{"compound": "m-HfO2", "system": "phosphorus substituting for oxygen, on the O site with 3 Hf neighbours at a mean 2.08 Å, net spin 1 μB at charge +6 and 0 μB at charge +5, in a metastable form at charge +5", "method": "r2SCAN meta-GGA", "remark": "it has rearranged away from the named sites; one charge is never the lowest (negative U); an unsure charge correction; the host also self-traps holes; such energies were too low in their lab check", "Franck-Condon photoionization energy for hole release from charge +6 [eV]": 2.68}